When BiCl3 on α-cristobalite SiO2(101) with 4.9 single silanols per nm² (coverage 0.61 per nm², intact) is calculated with HSE06-D3//r²SCAN+rVV10 (remark: the same calculation in r2SCAN+rVV10 missed its lab check), the E_ad (negative values indicate attraction to the surface) is -1.13 eV.